Computed values

r2SCAN+U run on Cr(PO4)F (C2/c, no. 15) finished: E_above_hull = 45 meV per atom, crystallographic density D_x = 3.37 g cm⁻³
r2SCAN+rVV10 run on KRhTe2 (P-3m1, no. 164) finished: E_above_hull = 5 meV per atom, E_coh = 3.68 eV atom⁻¹, crystallographic density D_x = 5.94 g cm⁻³, spin-orbit-corrected formation energy per atom = -0.732 eV atom⁻¹
r2SCAN+rVV10 run on hexagonal GeSb2Te4 (R-3m, no. 166) finished: basal-plane hole effective mass = 0.072 m0, hole effective mass along [001] = 0.64 m0
r2SCAN+U+rVV10 run on K2AgMnCl5 (Cmc2_1, no. 36) finished: antiferromagnetic-to-paramagnetic transition temperature = 6.6 K, mean-field ordering temperature = 47 K, Curie–Weiss temperature = -48 K, magnon bandwidth = 4.9 meV, fastest spin-wave speed = 3.1 km s⁻¹
DFT-HSE06 run on NaAgGaCl5 (C2/c, no. 15) finished: theoretical bandgap = 4.60 eV
r2SCAN+rVV10 run on AmI3 (Cmcm) finished: mean atomic volume = 37.4 Å³ per atom
DFT-r2SCAN run on ScMnNiP2 (I-4m2, no. 119) finished: ρλ figure of merit along the worst transport axis = 74.4 ×10⁻¹⁶ Ω m²
r2SCAN+rVV10 run on Ba3Pd4Sb4 (Pmmm, no. 47) finished: mean atomic volume = 27.0 Å³ per atom
DFT-r2SCAN run on TaRuRhAl (F-43m, no. 216) finished: net spin moment = 0.18 Bohr magnetons per atom
DFT-r2SCAN run on MoCr4Pt (F-43m, no. 216) finished: imaginary part of the interband dielectric function at 3 eV = 25, imaginary part of the interband dielectric function at 5 eV = 13
DFT-r2SCAN run on Ca2YSbO6 (Pc, no. 7) finished: mean Bader charge on calcium atoms = 1.59 e, mean Bader charge on yttrium atoms = 2.24 e, mean Bader charge on antimony atoms = 3.04 e, mean Bader charge on oxygen atoms = -1.41 e
r2SCAN shifted to the HSE06 gap run on Fr4Ca3H10 (I4/mmm, no. 139) finished: direct absorption edge (α = 1 μm⁻¹) = 3.76 eV, theoretical optical absorption onset relative to E_g = 0.00 eV, direct absorption edge (α = 10 μm⁻¹) = 4.32 eV, α_dir(589 nm) = 0.00 per μm, maximum theoretical PV efficiency for a 0.5-micrometer-thick absorber (direct absorption only) = 0.3 %
DFT-r2SCAN run on Pd5PbP (P4/mmm, no. 123) finished: real relative permittivity (n² − k²) at 633 nm = -5.6, imaginary permittivity ε″ at 633 nm = 27
DFT-r2SCAN run on Hf3AsN (Cmcm, no. 63) finished: plasma frequency = 3.20 eV, root-mean-square Fermi velocity = 4.80 ×10⁵ m/s, product of resistivity and mean free path = 25.7 ×10⁻¹⁶ Ω m², ħω_p,min = 2.36 eV, maximum plasma energy ħω_p = 3.67 eV, product of bulk resistivity and mean free path (ρ_0λ) along the optimal axis = 20.0 ×10⁻¹⁶ Ω m²
DFT-HSE06 run on K3P11 (Pbcn, no. 60) finished: theoretical bandgap = 2.59 eV
r2SCAN+rVV10 run on KIn2AcBr6 (R3, no. 146) finished: in-plane (ab) electron effective mass = 1.4 m0, c-axis electron effective mass = 1.2 m0